DFT results

LiSrAs [No. 187]
functional: SevenNet-l3i5 (machine-learned potential)
bulk modulus: 41 GPa

Rb2HfBr4I2 [No. 12]
functional: DFT-r2SCAN
bulk modulus: 10 GPa

CaZr2SeO8 [No. 65]
functional: HISS
bulk modulus: 206 GPa

Y3AuAg2 [No. 164]
functional: DFT-PBEsol
bulk modulus: 83 GPa

ordered MgMnSi0.5Ge0.5 [No. 74]
functional: SevenNet-0 (machine-learned potential)
remark: not the ground state
bulk modulus: 65 GPa

TiMo2Ir [No. 216]
functional: MACE-MPA-0 (machine-learned potential)
bulk modulus: 256 GPa

Ni3In2Bi [No. 191]
functional: HISS
bulk modulus: 118 GPa

ZrNi2Cu [No. 139]
functional: MACE-MPA-0 (machine-learned potential)
bulk modulus: 156 GPa

VNb3 [No. 123]
functional: MACE-MPA-0 (machine-learned potential)
bulk modulus: 157 GPa

BaCuGe3 [No. 107]
functional: PET-OMat-S (machine-learned potential)
bulk modulus: 58 GPa

MgZnGeSe2S2 [No. 5]
functional: SevenNet-l3i5 (machine-learned potential)
bulk modulus: 35 GPa

TiRu4Pt [No. 216]
functional: SevenNet-l3i5 (machine-learned potential)
bulk modulus: 257 GPa

Pt3B2 [No. 167]
functional: DFT-PBEsol
bulk modulus: 270 GPa

AuGaS2 [No. 166]
functional: SG4
bulk modulus: 81 GPa

LuNiZn4 [No. 187]
functional: DFT-PBEsol
bulk modulus: 111 GPa

Ga3In2Bi3Sb2 [No. 5]
functional: PET-OMat-S (machine-learned potential)
bulk modulus: 35 GPa

PdAuIn2 [Fm-3m]
functional: DFT-PBEsol
bulk modulus: 116 GPa

YV2Ge2 [I4/mmm]
functional: DFT-HSE06
bulk modulus: 135 GPa

Sn3SSe3Te2 [P3m1]
functional: rVV10
bulk modulus: 28 GPa

Y2TeH4 [No. 166]
functional: DFT-r2SCAN
bulk modulus: 78 GPa

AsSeCl [R3m]
functional: rev-vdW-DF2
bulk modulus: 30 GPa

HgRh2NiC [No. 123]
functional: DFT-HSE06
bulk modulus: 228 GPa

ordered Sr0.25Ca0.75Te0.75S0.25 [No. 38]
functional: PET-MAD-S 1.6 (machine-learned potential)
bulk modulus: 42 GPa

Ti3Mo3SnGe [R3]
functional: PET-MAD-S 1.6 (machine-learned potential)
bulk modulus: 156 GPa